Simulation summary

Formula  Space group  lab value  Theory  Remark  E_f [eV/atom]
Sc4AsP3  Pm-3m, no. 221  -  r²SCAN  -  -1.67
HfZrGe2O8  I-4, no. 82  -  BLYP  doubtful: it includes the strain energy of another functional's geometry  -2.52
SnSiO4  P21212, no. 18  -  GGA-PBEsol  -  -2.14
BiSbSeTe2  P21/m, no. 11  -  rev-vdW-DF2  doubtful: it includes the strain energy of another functional's geometry  -0.23
MnPS3  C2/m, no. 12  -  r²SCAN+rVV10  not the ground state  -0.73
PtPd2Hg  C2/m  -  MACE-MPA-0 (machine-learned potential)  -  -0.05
BaTeO4  I41/a  -  revPBE  doubtful: it includes the strain energy of another functional's geometry  -1.59
In5PAs4  R3m  -  DFT-LDA  doubtful: it includes the strain energy of another functional's geometry  -0.20
hafnium molybdenum silicide HfMo2Si6  C222, no. 21  -  r²SCAN  -  -0.41
HfZrTiNi3Sn3  Cm, no. 8  -  SevenNet-0 (machine-learned potential)  -  -0.60
intermetallic Ag2Au3In5  Pm, no. 6  -  PET-MAD-S 1.6 (machine-learned potential)  -  -0.13
cubic Na2WO4  -  formation enthalpy -1541.8 kJ/mol (cubic, 298 K)  GGA-PBE  -  -2.16